DFT results

| crystal | space group | case | theory | remark | result |
|---|---|---|---|---|---|
| Ca1 Mo6 Te6 | P-6 | neutral interstitial molybdenum (Mo<sub>i</sub>), 26-atom host supercell | DFT-PBEsol | doubtful: the moment doesn't fit the electron count, so bands are partly filled on this k-mesh | net μ<sub>spin</sub> per cell 1.336 Bohr magnetons; maximum spin magnetic moment on a single atom 0.948 Bohr magnetons |
| monoclinic CaGe<sub>2</sub>O<sub>5</sub> | - | magnesium-on-germanium substitution (Mg<sub>Ge</sub>) (4-fold site), 25% Mg-doped | DFT (LDA) | - | net μ<sub>spin</sub> per cell 2 Bohr magnetons; maximum spin magnetic moment on a single atom 0.603 Bohr magnetons |
| ordered In<sub>0.2</sub>Al<sub>0.8</sub>P | I-4 | oxygen-on-phosphorus substitution (O<sub>P</sub>) (next to 4 Al), sublattice concentration 1/15 | DFT (r2SCAN) | - | net μ<sub>spin</sub> per cell 0.926 Bohr magnetons; maximum spin magnetic moment on a single atom 0.030 Bohr magnetons |
| H4 I1 Na1 O2 | P-1 | selenium-on-iodine substitution (Se<sub>I</sub>), sublattice concentration 1/6 | MS0 | - | net μ<sub>spin</sub> per cell 1 Bohr magnetons; maximum spin magnetic moment on a single atom 0.514 Bohr magnetons |
| O3 Si1 Zn1 | Ibam | arsenic-on-silicon substitution (As<sub>Si</sub>), sublattice concentration 1/8 | r²SCAN+D3(BJ)-ATM | - | net μ<sub>spin</sub> per cell 1 Bohr magnetons; maximum spin magnetic moment on a single atom 0.206 Bohr magnetons |
| Mo1 Se4 Te4 W3 | P-6m2 | neutral selenium-on-molybdenum antisite (Se<sub>Mo</sub>), 48-atom host supercell | r²SCAN+rVV10 | doubtful | net μ<sub>spin</sub> per cell 0.125 Bohr magnetons; maximum spin magnetic moment on a single atom 0.089 Bohr magnetons |
| Al4 C1 O4 | Cmc2<sub>1</sub> | lead-on-aluminum substitution (Pb<sub>Al</sub>) (site 3 of 3), 3.12% Pb-doped | r²SCAN+rVV10 | - | net μ<sub>spin</sub> per cell 1 Bohr magnetons; maximum spin magnetic moment on a single atom 0.310 Bohr magnetons |
| Cd1 Pb6 Te7 | I4/mmm | silver-on-lead substitution (Ag<sub>Pb</sub>) (site 2 of 3), sublattice concentration 1/12 | DFT-PBEsol | doubtful: the moment doesn't fit the electron count, so bands are partly filled on this k-mesh | net μ<sub>spin</sub> per cell 0.611 Bohr magnetons; maximum spin magnetic moment on a single atom 0.145 Bohr magnetons |
| Cr3 Na1 O8 | C2/m | nitrogen-on-oxygen substitution (N<sub>O</sub>) (site 3 of 3), sublattice concentration 1/24 | DFT (r2SCAN) | - | net μ<sub>spin</sub> per cell 8 Bohr magnetons; maximum spin magnetic moment on a single atom 2.369 Bohr magnetons |
| Mn1 Se1 | P4/nmm | chlorine-on-selenium substitution (Cl<sub>Se</sub>), sublattice concentration 1/16 | DFT (r2SCAN) | doubtful | net μ<sub>spin</sub> per cell 0.001 Bohr magnetons; maximum spin magnetic moment on a single atom 4.212 Bohr magnetons |
| thortveitite-type Sc<sub>2</sub>Ge<sub>2</sub>O<sub>7</sub> | - | indium-on-germanium substitution (In<sub>Ge</sub>), sublattice concentration 1/6 | WC | - | net μ<sub>spin</sub> per cell 1 Bohr magnetons; maximum spin magnetic moment on a single atom 0.636 Bohr magnetons |
| MoCoGa | I4mm | neutral Mo-on-Ga antisite, 27-atom cell | DFT-PBEsol | doubtful | net μ<sub>spin</sub> per cell 4.063 Bohr magnetons |
| Se1 V1 | P6<sub>3</sub>/mmc | rhodium-on-vanadium substitution (Rh<sub>V</sub>), sublattice concentration 1/18 | hybrid DFT (HSE06) | not the ground state | net μ<sub>spin</sub> per cell 52 Bohr magnetons; maximum spin magnetic moment on a single atom 2.651 Bohr magnetons |
| As1 H1 Sr1 | R3m | neutral hydrogen-site vacancy (V<sub>H</sub>), 48-atom host supercell | DFT-PBEsol | doubtful | net μ<sub>spin</sub> per cell 0.483 Bohr magnetons; maximum spin magnetic moment on a single atom 0.155 Bohr magnetons |
| Ca1 O4 W1 | C2/c | antimony-on-tungsten substitution (Sb<sub>W</sub>), sublattice concentration 1/4 | PBEsol+SOC | - | net μ<sub>spin</sub> per cell 0.998 Bohr magnetons; maximum spin magnetic moment on a single atom 0.169 Bohr magnetons; max. abs. orbital moment on a single atom 0.002 Bohr magnetons |
| 2H-MoSe<sub>2</sub> | - | germanium-on-molybdenum substitution (Ge<sub>Mo</sub>), sublattice concentration 1/8 | r²SCAN+D3(BJ) | doubtful: the moment doesn't fit the electron count, so bands are partly filled on this k-mesh | net μ<sub>spin</sub> per cell 1.022 Bohr magnetons; maximum spin magnetic moment on a single atom 0.254 Bohr magnetons |